First-principles data

With harmonic transition-state theory on RPBE//rev-vdW-DF2, we obtain for the reaction Rh(acac)(CO)2* → Rh(CH3C(O)CHC(CH2)O)(CO)2* + H* on Rh(111) precovered with 6.4 CH3 per nm² (1.57 nm² cell, acac: acetylacetonate) (remark: the barrier may be too high, as the path starts above the reactants' lowest state; may be too fast, as any rise to the separated fragments isn't counted) a log10(k_1/s⁻¹), forward step, T = 200 °C of -11.5, a log10(k_1/s⁻¹), forward step, T = 300 °C of -7.5, a log10(k_1/s⁻¹), forward step, T = 400 °C of -4.6 and a log10 of the reactive sticking coefficient at 300 °C, neglecting site blocking by the layer of -24.7.
With harmonic transition-state theory on optB88-vdW//rev-vdW-DF2, we obtain for the reaction Ru(EtCp)2* → Ru(EtCp)* + (EtCp)* on Ru(0001) precovered with 5.0 H per nm² (1.59 nm² of surface per periodic cell) (remark: the same calculation in rev-vdW-DF2 missed its lab check on clean surfaces' barriers; the search may have missed a lower arrangement of the layer; a lower path, on which other bonds change too, may exist; the path may rise further; only an estimate, as no saddle converged; may be too fast, as any rise to the separated fragments isn't counted) a log10(k_1/s⁻¹), forward step, T = 200 °C of -4.3, a log10(k_1/s⁻¹), forward step, T = 300 °C of -1.2, a log10(k_1/s⁻¹), forward step, T = 400 °C of 1.0 and a log10 of the reactive sticking coefficient at 300 °C, neglecting site blocking by the layer of -6.1.
Calculations on the reaction POF3* → PF3* + O* on Mo(110) with harmonic transition-state theory on optB88-vdW//rev-vdW-DF2 (remark: the same calculation in rev-vdW-DF2 missed its lab check on barriers) yield a log10(k_1/s⁻¹), forward step, T = 200 °C of 12.1, a log10(k_1/s⁻¹), forward step, T = 300 °C of 12.2, a log10(k_1/s⁻¹), forward step, T = 400 °C of 12.2, a log10(k_rev/s⁻¹) at 300 °C, per site at unit coverages of 0.6 and a log10 of the reactive sticking coefficient at 300 °C of 0.0.
Calculations on the reaction AlH3Br* + TaBr4* → TaHBr4* + AlH2Br* on Al-terminated Al3Ta(110) with harmonic transition-state theory on RPBE//rev-vdW-DF2 yield a 200 °C forward rate constant per site at unit coverages, log10(k/s⁻¹) of 2.2, a 300 °C forward rate constant per site at unit coverages, log10(k/s⁻¹) of 4.1, a 400 °C forward rate constant per site at unit coverages, log10(k/s⁻¹) of 5.5 and a log10(k_rev/s⁻¹) at 300 °C, per site at unit coverages of 4.3.
Calculations on the reaction Al(CH3CH(CH2)CH3)(Cp)* → Al(CH3CH(CH2)CH3)* + (Cp)* on Al-terminated γ-TiAl(110) with harmonic transition-state theory on optB88-vdW//rev-vdW-DF2 (remark: the same calculation in rev-vdW-DF2 missed its lab check on barriers; no saddle, as the path falls straight to the products) yield a log10(k_1/s⁻¹), forward step, T = 200 °C of 11.3, a log10(k_1/s⁻¹), forward step, T = 300 °C of 11.5, a log10(k_1/s⁻¹), forward step, T = 400 °C of 11.6 and a log10(k_rev/s⁻¹) at 300 °C, per site at unit coverages of 8.6.
With harmonic transition-state theory on rev-vdW-DF2, we obtain for the surface reaction cyclo[C(CH3)(NCH3)N(CH3)Si](a) → SiC(CH3)(NCH3)2(a) on the Ir(111) facet (remark: this method missed its lab check on barriers; only an estimate, as no saddle converged; further bonds break past the saddle) a log10(k_1/s⁻¹), forward step, T = 200 °C of -10.8, a log10(k_1/s⁻¹), forward step, T = 300 °C of -6.6 and a log10(k_1/s⁻¹), forward step, T = 400 °C of -3.6.